At the r2SCAN+rVV10//rev-vdW-DF2 level, the CH3NCH* fragmentation step giving CH3* + HCN* on a Ti5Si3(0001) slab with an Si/Ti mixed termination (remark: not checked against measurements; run without spin, with rev-vdW-DF2's change with spin added; the program warned about an electronic state) shows a reaction energy relative to isolated adsorbed species, without coadsorbate interactions of -1.90 eV.
According to RPBE//rev-vdW-DF2, the Ir(CH2CHCH2)(CO)3* fragmentation step giving Ir(CO)3* + CH2CHCH2* on an IrAl(110) slab with an Al/Ir mixed termination (remark: this method puts whole depositions too far uphill) has a reaction energy relative to isolated adsorbed species, without coadsorbate interactions of -0.65 eV.
According to r2SCAN+rVV10, the reaction Ru(C6H6)(chd·H)* + H2 → RuH(C6H6)(chd·H)* + H* (with that H on an atom that held the fragment) on amorphous Si3N4 with 4.3 NH2 and 4.3 NH per nm², carrying the product of N-H* + Ru(C6H6)(chd) → N-Ru(C6H6)(chd·H)* (1.16 nm² cell) (remark: not checked against measurements; its edge-sharing tetrahedra may be unusually reactive; one patch of a glass that a learned potential made; the precursor's own reaction is doubtful; the slab has a lower form) has an adsorbed-product state energy with respect to the isolated reactants of -0.48 eV.
According to r2SCAN+rVV10//rev-vdW-DF2, the reaction Al(CH3)3Br* + TaBr4* → Al(CH3)2Br* + Ta(CH3)Br4* on Al-terminated Al3Ta(110) (remark: this method puts whole depositions too far uphill) has a reaction energy relative to isolated adsorbed species, without coadsorbate interactions of 0.00 eV.
According to r2SCAN+rVV10//rev-vdW-DF2, the elementary step CH3CH(CH3)NC(CH3)N* → CH3C(CH3)NC(CH3)N* + H* at the Al/Ni-terminated (110) surface of NiAl (remark: not checked against measurements) has a reaction energy relative to isolated adsorbed species, without coadsorbate interactions of 0.52 eV.
At the r2SCAN+rVV10//rev-vdW-DF2 level, the SiF2N(CH3)2* → N(CH3)2* + SiF2* reaction on silicon-terminated MnP-type RhSi(011) (axes b < a < c) (remark: not checked against measurements) shows a reaction energy relative to isolated adsorbed species, without coadsorbate interactions of 0.56 eV.
At the rev-vdW-DF2 level, SiHBr* → SiBr* + H* on the Si-terminated Mo3Si(110) surface (remark: not checked against measurements) shows a reaction energy relative to isolated adsorbed species, without coadsorbate interactions of 0.20 eV.
At the r2SCAN+rVV10//rev-vdW-DF2 level, the surface reaction cyclo[CH2CH2CHCHCH](ads) → CpH(ads) + H(ads) on RuAl(100) with Al termination (remark: not checked against measurements) shows a reaction energy relative to isolated adsorbed species, without coadsorbate interactions of 0.32 eV.
According to rev-vdW-DF2, the reaction SiCl2SiCl3* → SiCl3* + SiCl2* on Si-terminated C54-TiSi2(111) (remark: not checked against measurements) has a reaction energy relative to isolated adsorbed species, without coadsorbate interactions of -0.24 eV.
At the rev-vdW-DF2//r2SCAN+rVV10 level, the reaction [C4H9S]* + MoCl5 → Cl* + [C4H9S]MoCl4 at a full inhibitor layer of butanethiol (bound by BuSH + OH* → C4H9S* + H2O; 3.1 per nm²) on OH-terminated amorphous Ta2O5 (4.7 OH nm⁻²) (1.27 nm² cell) (remark: not checked against measurements; in the adsorbed product the ligand only bridges to the surface; one patch of a glass that a learned potential made; other bonds change too; the slab has a lower form) shows an adsorbed-product state energy with respect to the isolated reactants of -1.10 eV.
At the r2SCAN+rVV10 level, the etch step (*Si)Ge(OH)3 → *Si(OH) + Ge(OH)2(g) (Ge(OH)2 leaving) on Si(111) with one H on each top Si atom (1.15 nm² cell) (remark: this method missed its lab check on desorption) shows an energy of reaction with the products at infinite separation of 0.53 eV and an E_des of the gaseous product of 0.44 eV.
At the r2SCAN+rVV10 level, the reaction Ru(EtCp)2 → C14H17Ru* + H* (by C-H scission; Ru(EtCp)2 = bis(ethylcyclopentadienyl)ruthenium) at a full inhibitor layer of ethanol (bound by EtOH → C2H5O* + ½ H2; 4.7 per nm²), less one molecule per cell, on clean (111) surface of copper (1.48 nm² cell) (remark: not checked against measurements; the inhibitors move aside, over an unknown barrier) shows an adsorbed-product state energy with respect to the isolated reactants of -0.48 eV.
According to optB88-vdW//rev-vdW-DF2, the reaction cod* → cyclo[CCH2CH2CHCHCH2CH2CH]* + H* on Si-terminated IrSi(011) (axes b < a < c) (cod: 1,5-cyclooctadiene) (remark: not checked against measurements) has a reaction energy relative to isolated adsorbed species, without coadsorbate interactions of 0.53 eV.
At the RPBE//rev-vdW-DF2 level, the reaction MoH2(EtCp)* → MoH(EtCp)* + H* on Mo(110) (remark: this method puts whole depositions too far uphill) shows a reaction energy relative to isolated adsorbed species, without coadsorbate interactions of 0.63 eV.
At the RPBE//rev-vdW-DF2 level, CH3C(CH3)N* → CH3C(CH2)N* + H* on the Si-terminated CoSi2(111) surface (remark: not checked against measurements) shows a reaction energy relative to isolated adsorbed species, without coadsorbate interactions of 0.20 eV.
According to rev-vdW-DF2//r2SCAN+rVV10, the reaction MoOCl4 → MoCl4* + O* on bare Ta(110) (1.23 nm² cell) (remark: not checked against measurements) has an adsorbed-product state energy with respect to the isolated reactants of -8.07 eV.
At the rev-vdW-DF2 level, dissociation of adsorbed HCO into CO* and H* on Si-terminated t-MoSi2(112) (tetragonal) (remark: not checked against measurements) shows a reaction energy relative to isolated adsorbed species, without coadsorbate interactions of 0.17 eV.
According to PBE0-D3(BJ) on r2SCAN+rVV10 geometries, the reaction P-O + H2O → P-OH + H-O of one molecule with one P-O bond in BPSG with an atomic ratio B:P:Si = 3:2:14 (modeled as Si28B6P4O75) (at one 1.57 Å bond picked for a low transition state, with the attacked P bonded to 4 O, and the leaving O to 1 P and 1 Si at an angle of 128° to the bond) (remark: the same calculation in r2SCAN+rVV10 missed its lab check on reaction energies; the glass is a bond-switching model) has an energy of reaction from the separated gas molecule and glass, negative when energetically favored of -0.19 eV.
According to r2SCAN+rVV10//rev-vdW-DF2, AlClI(a) → AlCl(a) + I(a) on the Al-terminated (001) face of θ-CuAl2 (remark: this method puts whole depositions too far uphill) has a reaction energy relative to isolated adsorbed species, without coadsorbate interactions of 0.13 eV.
According to optB88-vdW//rev-vdW-DF2, CH3O* → CH3* + O* on the Al-terminated Al3Ti(110) surface (remark: not checked against measurements) has a reaction energy relative to isolated adsorbed species, without coadsorbate interactions of -1.17 eV.
According to ωB97M-V//r2SCAN+rVV10 with a CCSD(T) cluster correction, the reaction Si-H* + SiMe3(NMe2) → Si-SiMe3* + HNMe2 (SiMe3(NMe2) = (dimethylamino)trimethylsilane) on H-passivated 4H-SiC(0001) with one H atom per top-layer Si (0.98 nm² cell) (remark: not checked against measurements; on the hexagonally stacked one of this polytype's two terraces) has an adsorbed-product state energy with respect to the isolated reactants of 0.36 eV, a reaction energy to the fully separated products, referenced to the separated reactants of 0.71 eV and a by-product desorption energy of 0.35 eV.
At the rev-vdW-DF2//r2SCAN+rVV10 level, the reaction [C2H5O]* + HfCp(NMe2)3 → NMe2* + [C2H5O]Hf(C5H5)(NMe2)2 (HfCp(NMe2)3 = (cyclopentadienyl)tris(dimethylamido)hafnium) at a full inhibitor layer of ethanol (bound by EtOH → C2H5O* + ½ H2; 5.7 per nm²), less one molecule per cell, on clean (0001) surface of ruthenium (1.57 nm² cell) (remark: not checked against measurements) shows an adsorbed-product state energy with respect to the isolated reactants of -0.20 eV.
According to ωB97M-V//r2SCAN+rVV10, the reaction BuSH → SBu* + H* (by S-H scission; BuSH = butanethiol) on amorphous TiO2 with 4.1 OH per nm² (1.46 nm² cell) (remark: not checked against measurements; one patch of a glass that a learned potential made; the product is barely a minimum) has an adsorbed-product state energy with respect to the isolated reactants of -0.67 eV.
At the RPBE//rev-vdW-DF2 level, the reaction Al(CH3)3Br* + TiBr3* → Al(CH3)2Br* + Ti(CH3)Br3* on Al-terminated γ-TiAl(110) (remark: this method puts whole depositions too far uphill; may include the slab's own magnetism) shows a reaction energy relative to isolated adsorbed species, without coadsorbate interactions of -0.37 eV.